The oxygen self-interstitial next to the hydrogen interstitial in beta-Ga<sub>2</sub>O<sub>3</sub> (charge -1, C1 but nearly Cs symmetry, local vibrational mode: the 3rd highest of 5, a bend or wag of H across its bond to O) was studied in RPBE at r2SCAN's lattice, where its harmonic wavenumber equals 1019 cm-1. Within HISS, zinc on the aluminum site near the interface of a-Al<sub>2</sub>O<sub>3</sub> on a-InGaZn<sub>4</sub>O<sub>7</sub> (4-coordinated site (all O) in amorphous Al<sub>2</sub>O<sub>3</sub>, 2.1 Å away from interface 1) (remark: one site in one model; shallow levels aren't counted) is found to have a stable charge across the gap of amorphous InGaZn4O7 of -1 e. Within harmonic transition-state theory on optB88-vdW//rev-vdW-DF2, the reaction Ti(N(CH3)2)2Cl* + AlH3Cl* → TiH(N(CH3)2)2Cl* + AlH2Cl* on Al-terminated γ-TiAl(110) (remark: the same calculation in rev-vdW-DF2 missed its lab check on barriers; a bond is so stretched that an adsorbate may be little more than its pieces) is found to have a log10 of the forward rate constant in s⁻¹ (200 °C, per site at unit coverages) of 9.3, a log10 of the forward rate constant in s⁻¹ (300 °C, per site at unit coverages) of 9.9, a log10 of the forward rate constant in s⁻¹ (400 °C, per site at unit coverages) of 10.4 and a log10 of the backward rate constant in s⁻¹ (300 °C, per site at unit coverages) of 8.8. one Ne atom on free-standing pristine hexagonal bilayer SiO2 (at the transition state for passing through) was studied in r2SCAN+rVV10, where its harmonic wavenumber of the guest with the sheet held still (highest mode) equals 227 cm-1 and its harmonic wavenumber of the guest with the sheet held still (2nd highest mode) equals 195 cm-1. An ordered monolayer of the alkyne C6H10 (R-C≡CH → RCC* + ½ H2, R = butyl) on pristine (110) facet of Mo (molecular coverage 4.09 nm⁻², 2 per periodic cell) was studied in optB88-vdW on rev-vdW-DF2 geometries (remark: not checked against measurements; noisy by about 0.05 eV), where its work function of the uncoated surface equals 4.85 eV. gaseous SnH2 (name: tin dihydride) was studied in binary-encounter-Bethe (BEB) theory on Hartree-Fock orbitals with an ωB97M-V threshold (remark: not checked against measurements), where its electron-impact ionization rate coefficient (Maxwellian electrons, kT = 2 eV) equals 4.8e-16 m³/s, its electron-impact ionization rate coefficient (Maxwellian electrons, kT = 3 eV) equals 3e-15 m³/s, its electron-impact ionization rate coefficient (Maxwellian electrons, kT = 5 eV) equals 1.5e-14 m³/s and its electron-impact ionization rate coefficient (Maxwellian electrons, kT = 10 eV) equals 5.8e-14 m³/s. Within PBE0-D3(BJ)//ωB97X-D3(BJ), the reactant complex of the gas-phase protolysis Ru(C2H5)Cp(CO)2 + HCOOH → Ru(C2H5)(HCOO)(CO)2 + CpH (multiplicity = 1) (remark: not checked against measurements) is found to have an enthalpy at 298 K relative to the separated reactants of -24.3 kJ/mol. Within LAK on r2SCAN geometries, an O atom (bonded to 1 In, 1 Ga and 1 Zn; 2.69 Å from the defect) at interstitial H (charge -1; as a hydroxyl; nearest metals Zn at 2.4 Å, Zn at 2.4 Å, Zn at 2.5 Å, Zn at 2.5 Å and Ga at 2.6 Å) in low-density amorphous InGaZnO<sub>4</sub> (4.75 g/cm³) (remark: such values missed their lab check; a learned potential made the glass; it may ionize in a larger cell; metals trap two of the electrons, and in HSE06 such forms are almost never as stable as charge +1) is found to have a quadrupole coupling C_Q of ¹⁷O of 3.52 MHz. gaseous ScH3 (name: scandium trihydride) was studied in CCSD(T)//ωB97X-D3(BJ) (remark: not checked against measurements), where its vertical ionization energy equals 10.13 eV, its adiabatic ionization energy (the cation is rearranged) equals 7.48 eV, its vertical electron affinity equals 0.56 eV, its adiabatic electron affinity equals 0.80 eV and its anion vertical detachment energy equals 0.98 eV. Within HSE06 (relaxed in HSE06), a substitutional nitrogen impurity (N_O) in amorphous In-Ga-Zn-O of composition In:Ga:Zn = 2:1:1 (O site, host distances d(O–Ga) = 1.86, 1.88 Å, d(O–Zn) = 2.10 Å, d(O–In) = 2.14 Å, E<sub>F</sub> = E<sub>CBM</sub>, μ = ½E(N<sub>2</sub>) and ½E(O<sub>2</sub>)) (remark: a learned potential made the glass; not checked against measurements, and a related check on crystals missed; one site in one model) is found to have a formation energy (charge +1) of 5.49 eV, a formation energy (charge 0) of 5.00 eV and a formation energy (charge -1) of 3.56 eV. Within binary-encounter-Bethe (BEB) theory on Hartree-Fock orbitals with an ωB97M-V threshold, gaseous ZrH2F2 (name: difluorodihydridozirconium) (remark: not checked against measurements; Hartree-Fock's electronic state may differ from DFT's) is found to have a total electron-impact ionization cross section at 12 eV of 0.0733 Å², a total electron-impact ionization cross section at 15 eV of 0.712 Å², a total electron-impact ionization cross section at 20 eV of 1.88 Å², a total electron-impact ionization cross section at 30 eV of 3.92 Å², a total electron-impact ionization cross section at 50 eV of 5.66 Å² and a total electron-impact ionization cross section at 70 eV of 6.28 Å². A Zn atom (neighbours O at 1.94, 1.94 and 1.97 Å; nearest metal Ga at 2.62 Å; 5.56 Å from the defect) at an O vacancy holding one H (charge 0; as H on metal; the missing O was bonded to 2 Ga and 2 Zn; nearest metals Zn at 1.8 Å, Zn at 2.2 Å, Ga at 2.7 Å, Ga at 3.1 Å and Ga at 3.4 Å) in amorphous oxide with a metal composition of In:Ga:Zn = 1:3:6 was studied in HSE06 on r2SCAN geometries (remark: not checked against measurements; a learned potential made the glass; the isotropic part lacks core polarization; this form is never the stable one in HSE06), where its isotropic ⁶⁷Zn hyperfine coupling equals 130 MHz, its principal ⁶⁷Zn hyperfine value (smallest in size) equals 119 MHz, its principal ⁶⁷Zn hyperfine value (middle in size) equals 127 MHz and its principal ⁶⁷Zn hyperfine value (largest in size) equals 145 MHz. Within DD-RSH-CAM, Bi on Ge's site in GeSi3 (P-4m2) (an ordered alloy) is found to have a distance from the Bi atom to its nearest neighbour, Si (charge +1) of 2.60 Å, a displacement of the Bi atom from the lattice site (charge +1) of 0.01 Å, a distance from the Bi atom to its nearest neighbour, Si (charge 0) of 2.63 Å and a displacement of the Bi atom from the lattice site (charge 0) of 0.05 Å. Within PBE0-D3(BJ)//ωB97X-D3(BJ), GaH(OH)⁻ formation by electron attachment to gas-phase GaH<sub>2</sub>(OH) with loss of a neutral hydrogen atom (remark: not checked against measurements) is found to have a thermochemical threshold energy at 0 K of 1.87 eV. Within r2SCAN+rVV10, a freestanding (100)-oriented Hf<sub>0.5</sub>Zr<sub>0.5</sub>O<sub>2</sub> thin film 6 cation layers thick, cut from the ferroelectric orthorhombic Pca2_1 phase (polar c axis, alternating Hf and Zr planes, under +1.5% biaxial strain, clean surfaces) (remark: not checked against measurements; it may have no barrier to the lower form; only metastable) is found to have a mean bond length of O bound to 2 cations (at the polarization's negative face) of 2.03 Å, a mean Bader charge of O bound to 2 cations (at the polarization's negative face) of -1.27 e, a mean bond length of O bound to 3 cations (at the polarization's negative face) of 2.10 Å, a mean Bader charge of O bound to 3 cations (at the polarization's negative face) of -1.31 e, a mean bond length of O bound to 4 cations (at the polarization's negative face) of 2.25 Å and a mean Bader charge of O bound to 4 cations (at the polarization's negative face) of -1.35 e. Within r2SCAN+SOC, SrPtAs (#194) (crystal structure from r2SCAN) is found to have a mean Fermi velocity of 7.05 ×10⁵ m/s. Within RPBE//rev-vdW-DF2, a layer of adsorbed CH<sub>3</sub>C on the Si-terminated PtSi(011) slab (axes labelled so that b < a < c) (supercell area of 1.58 nm²) (remark: not checked against measurements) is found to have a mean formation energy per adsorbate (0.6 per nm², against CH4(g) and H2(g)) of 3.07 eV. Ti on Hf's site in monoclinic HfO2 (P21/c) (in its lowest form at each charge) was studied in DD-r2SCAN (remark: not checked against measurements), where its relaxation volume (charge -1, Fermi level at the valence band top) equals -0.4 Å³ and its relaxation volume (charge -1, Fermi level at the conduction band bottom) equals -1.7 Å³. the aqueous equilibrium [Ru(H2O)6]²⁺ + C2H4NO2⁻ ⇌ [Ru(C2H4NO2)(H2O)4]⁺ + 2 H2O (ligand, in any protonation state: glycinate) was studied in DLPNO-CCSD(T)/CBS//B3LYP-D4 plus ωB97M-V/SMD solvation with no outer waters (remark: the same calculation in ωB97M-V/SMD missed its lab check; the method's mean absolute error on like measurements is 9.5 log units), where its log10 of the binding constant at 25 °C equals 20.7. Within DFT-LDA, a periodic (100) heterostructure of rutile-structured TiO<sub>2</sub> and ZrO<sub>2</sub> (1 and 1 cation planes in turn, stress-free, space group Cmc21, the ideal rutile cell's axes, single domain at 0 K and fixed strain) (remark: the same calculation in r2SCAN+rVV10 missed its lab check; the cell is polar, so this may be a frozen ferroelectric's response; undoped rutile TiO2 comes out much too soft) is found to have a mean static permittivity of 42.1, a static permittivity normal to the layers of 41.0, a static permittivity along a of 41.0, a static permittivity along b of 41.0 and a static permittivity along c of 44.2. A Ti atom (in I3Ti; bonded to 3 I, and to Ni of the surface) of reacted TiI4 (split into I3Ti (on Ni) and I (on Al and Ni)) on clean (110) surface of NiAl (areal coverage of 1.08 per square nanometer) was studied in PBEsol ΔSCF on r2SCAN+rVV10 geometries (remark: its lab check passed, but had no case like this; its calibration, in a metal, may not carry over; other products may be lower; less sure for a transition metal in a compound), where its core-level Ti 2p3/2 binding energy (from the Fermi level, calibrated to one measured line) equals 454.80 eV. Within rev-vdW-DF2, SiHI/C49-TiSi<sub>2</sub>(021) (Si-terminated, a < c < b) is found to have a net Bader charge on the adsorbate of -0.06 e, a work function change on adsorption (one adsorbate per 1.36 nm²) of -0.02 eV and a highest harmonic wavenumber of the adsorbate of 2100 cm-1. Within r2SCAN on r2SCAN+rVV10 geometries, a free-standing (010) film of 6 cation layers cut from polar orthorhombic (Pca21) ZrO2 (polar axis c, with 4 H2O taken up on each face per 27 Å² cell) (remark: not checked against measurements) is found to have an energy relative to the bulk monoclinic (P21/c) phase and free H2O at 0 K of -193.3 meV per cation and an energy of the crystal that it was cut from relative to the bulk monoclinic (P21/c) phase of 50.0 meV per cation. nitrogen substituting for oxygen in amorphous indium zinc oxide with In:Zn = 1:2 (at an O site originally bonded to Zn at 1.93 Å, Zn at 2.07 Å, Zn at 2.07 Å, Zn at 2.15 Å, Zn at 2.16 Å) was studied in hybrid DFT (HSE06) (remark: a learned potential made the glass; not checked against measurements, and a related check on crystals missed; a single hole may be bound too weakly; one site in one model), where its effective correlation energy U equals -0.37 eV.